cubic diamond (C), Os at a substitutional site, charge +1, spin 1/2, about D2d symmetry, nucleus: C with 4 C at 1.54 to 1.56 Å, 2.97 Å from the atom with the most spin, mean of 4 alike by r2SCAN on HSE06 geometries (remark: another electronic state than HSE06's; in a test radical the isotropic part was over 25% off the all-electron value) -> isotropic ¹³C hyperfine coupling a -2.15 MHz, axial ¹³C hyperfine coupling b (A∥ = a + 2b) 0.55 MHz
amorphous In-Zn oxide (In:Zn = 1:2), Zn atom (bonded to 4 O; to 5 O without the defect; 3.35 Å from the defect) at interstitial H (charge -1; as a hydroxyl; nearest metals Zn at 2.5 Å, Zn at 2.7 Å, In at 2.8 Å, Zn at 2.8 Å and In at 3.1 Å) by r2SCAN meta-GGA (remark: not checked against measurements; a learned potential made the glass; it may ionize in a larger cell; metals trap two of the electrons, and in HSE06 such forms are almost never as stable as charge +1; includes a lasting rearrangement of the glass; without the cell's charged background, about 0.2 eV higher per unit of positive charge; with the core hole its sign may differ) -> initial-state Zn 1s binding-energy shift (relative to its element's mean in the defect-free film) 0.24 eV, initial-state Zn 1s binding-energy shift (relative to the same atom without the defect) 0.08 eV